{"formula": "isolated W adatom on Cu(111) with 25% In in the top layer", "xc": "transition-state theory on PBEsol with r2SCAN+rVV10's prefactor", "remark": "not checked against measurements; the adatom is metastable, as it's lower once it enters or rearranges the surface; functionals disagree on its spin; the added element's arrangement is assumed; the prefactor is assumed, and may be tenfold off", "rate per path of exchange with a surface atom (25 °C) [s⁻¹]": 0.0087, "rate per path of exchange with a surface atom (100 °C) [s⁻¹]": 6.6, "rate per path of exchange with a surface atom (250 °C) [s⁻¹]": 13000, "rate per path of exchange with a surface atom (400 °C) [s⁻¹]": 820000}